Calculated properties

At the HISS level, an O vacancy near the interface of amorphous Al$_2$O$_3$ on monolayer MoS$_2$ (layer: amorphous Al$_2$O$_3$, distance from interface 2: 6.3 Å, bonded atoms: 3 Al) (remark: one site in one model; one charge is only metastable; includes a wider rearrangement of the stack; not converged with the cell's size; an unsure charge correction; a lower structure may be missing; the same calculation in HSE06 missed its lab check) shows a transition level above valence band of monolayer MoS2 (+2/+1) of 4.95 eV.
According to r²SCAN+rVV10, an S vacancy plus H close to the interface between amorphous SiO$_2$ and a MoS$_2$ monolayer (located in the single layer of MoS$_2$, 1.5 Å off interface #1) (remark: one site in one model; the same calculation in HSE06 missed its lab check) has a transition level above valence band of monolayer MoS2 (+1/0) of 0.47 eV and a transition level above valence band of monolayer MoS2 (0/-1) of 1.24 eV.
At the TASK level, interstitial hydrogen near the interface between amorphous HfO$_2$ and monolayer MoS$_2$ (0.4 Å inside 1L MoS$_2$ from interface #2, 1 O neighbours at charge +1, 1 S neighbours at charge -1) (remark: one site in one model; one charge is only metastable; the same calculation in HSE06 missed its lab check) shows a transition level above valence band of monolayer MoS2 (+1/0) of 4.08 eV and a transition level above valence band of monolayer MoS2 (+1/-1) of 2.89 eV.